PET-MAD-S 1.6 (machine-learned potential) run on ZnMg2O3 (space group Immm, no. 71), +3.6% shear strain between [010] and [100] finished: lattice thermal conductivity (κ_xx + κ_yy + κ_zz)/3 at 300 K = 14.04 W/mK, average lattice thermal conductivity of the isotopically pure crystal at 300 K = 14.38 W/mK